{"formula": "ZnInGaSe2Te2", "sg": "C2, #5", "xc": "GGA-PBEsol", "hole mass (harmonic mean over directions) [m_e]": 0.194}
{"formula": "ScGe2TaO8", "sg": "I-4m2, #119", "xc": "GGA-PBEsol", "remark": "doubtful", "hole mass (harmonic mean over directions) [m_e]": 2.632}
{"formula": "Bi3GaS3TeSe2", "sg": "Pm, #6", "xc": "r2SCAN+rVV10", "hole mass (harmonic mean over directions) [m_e]": 0.593, "energy of mixing from Bi3GaS3Te3 and Bi3GaS3Se3 in the Pm structure [meV/atom]": 4.653}
{"formula": "ordered Ba1.5Sr0.5HfSe4", "sg": "Pm, #6", "xc": "BEEF-vdW", "remark": "doubtful", "hole mass (harmonic mean over directions) [m_e]": 1.360}
{"formula": "CdI2-type HfS2", "case": "2D sheet, 3 monolayers", "xc": "rev-vdW-DF2", "hole mass (harmonic mean over directions) [m_e]": 0.269}
{"formula": "AsSeCl", "sg": "C2/m, #12", "case": "2D sheet, 2 monolayers", "xc": "rVV10", "hole mass (harmonic mean over directions) [m_e]": 0.660}
{"formula": "ordered Cd0.2Mg0.2Zn0.6O", "sg": "P1, #1", "xc": "GGA-PBEsol", "hole mass (harmonic mean over directions) [m_e]": 0.538, "median energy of the optical transitions [eV]": 5.844, "energy of mixing from CdZn4O5 and CdMg4O5 in the I-4 structure [meV/atom]": -3.942}
{"formula": "Zn6S2Te3Se", "sg": "P1, #1", "xc": "vdW-DF-cx", "hole mass (harmonic mean over directions) [m_e]": 0.268}
{"formula": "ordered ZnGe0.5Si0.5As2", "sg": "I-4, #82", "xc": "HSE", "hole mass (harmonic mean over directions) [m_e]": 0.188}
{"formula": "GaBSi4P2", "sg": "I-4, #82", "xc": "r²SCAN", "hole mass (harmonic mean over directions) [m_e]": 0.238, "shear modulus (Hill average) [GPa]": 80.44, "Young's modulus (Hill average) [GPa]": 191.5, "energy of mixing from BSi2P and GaSi2P in the I-42d structure [meV/atom]": 60.90, "Poisson's ratio (Hill average)": 0.191, "Vickers hardness (empirical estimate) [GPa]": 12.15}
{"formula": "SrAu2SnS4", "sg": "I222, #23", "xc": "PBEsol+D3(BJ)", "hole mass (harmonic mean over directions) [m_e]": 0.626}
{"formula": "ordered Hf0.5Zr0.25Ti0.25Se2", "sg": "C2/m, #12", "xc": "HLE17", "hole mass (harmonic mean over directions) [m_e]": 0.276}
{"formula": "ordered Mg0.2Cd0.8Se0.4Te0.6", "sg": "R3m, #160", "xc": "optB86b-vdW", "hole mass (harmonic mean over directions) [m_e]": 0.186}
{"formula": "Ba6PtS5", "sg": "C2/m, #12", "xc": "r2SCAN+rVV10", "remark": "doubtful", "hole mass (harmonic mean over directions) [m_e]": 0.915}
{"formula": "MgI2", "sg": "R-3m, #166", "case": "2D sheet, number of layers: 1", "xc": "DFT-LDA", "hole mass (harmonic mean over directions) [m_e]": 0.744}
{"formula": "BeZn3Te3S", "sg": "R3m", "xc": "HSE", "hole mass (harmonic mean over directions) [m_e]": 0.350, "energy of mixing from BeZn3Te4 and BeZn3S4 in the P-43m structure [meV/atom]": 49.39}
{"formula": "Rb2TeCl4I2", "sg": "I4/m, #87", "xc": "GGA-PBEsol", "hole mass (harmonic mean over directions) [m_e]": 1.284, "shear modulus (Hill average) [GPa]": 4.56, "Young's modulus (Hill average) [GPa]": 11.84, "elastic constant C11 [GPa]": 16.12, "elastic constant C12 [GPa]": 4.19, "elastic constant C13 [GPa]": 7.84}
{"formula": "InGaS2", "sg": "P21/m", "xc": "r2SCAN+rVV10", "hole mass (harmonic mean over directions) [m_e]": 0.600}
{"formula": "AuAlS2", "sg": "P42/m, #84", "xc": "r²SCAN", "hole mass (harmonic mean over directions) [m_e]": 0.929}
{"formula": "Mg2Cd4S4TeSe", "sg": "Cm, #8", "xc": "r2SCAN-L", "hole mass (harmonic mean over directions) [m_e]": 0.458, "energy of mixing from MgCd2S2Te and MgCd2S2Se in the Imm2 structure [meV/atom]": 2.468}
{"formula": "HfPt4S4Se6", "sg": "Cm, #8", "case": "2D sheet, number of layers: 1", "xc": "r2SCAN+D3(BJ)", "hole mass (harmonic mean over directions) [m_e]": 0.260}
{"formula": "ordered Hf0.5Zr0.5S3", "sg": "Pm, #6", "xc": "DFT-LDA", "hole mass (harmonic mean over directions) [m_e]": 0.650}
{"formula": "ordered InTe0.25Se0.5S0.25", "sg": "Pm, #6", "xc": "r2SCAN+D3(BJ)", "hole mass (harmonic mean over directions) [m_e]": 0.253, "shear modulus (Hill average) [GPa]": 13.54, "Young's modulus (Hill average) [GPa]": 34.27, "Poisson's ratio (Hill average)": 0.265}
{"formula": "SrCaSi", "sg": "F-43m, #216", "xc": "vdW-DF-C09", "hole mass (harmonic mean over directions) [m_e]": 0.592}